Cd3S4Zn (R3m, no. 160)
functional: DFT-PBEsol
ΔH_f: -0.67 eV/atom

FeMn2Nb3 (P4/mmm, no. 123)
functional: DFT (LDA)
net spin moment: 0.11 μ_B/atom

InLaPd2 (R-3m, no. 166)
functional: DFT-r2SCAN
remark: without LO-TO splitting
ω_max(Γ): 170 cm-1

GaLiSSe (I212121, no. 24)
functional: DFT-PBEsol
incompressibility: 42 GPa